GGA-PBE run on CrB-type calcium monosilicide finished: average DOS within approximately ±0.2 eV of the Fermi level = 0.439 states/eV per atom, average Fermi velocity = 3.406 10⁵ m/s